Computed values

## tetragonal AlGaIr₄Fe₂ (space group P4/mmm, tetragonal)
r2SCAN+rVV10 results
net magnetic moment: 1.13 μB per atom

## orthorhombic Ni₆CoFeB₄ (space group Amm2, orthorhombic), at 12 GPa
GGA-PBEsol results
volume: 8.2 Å³ per atom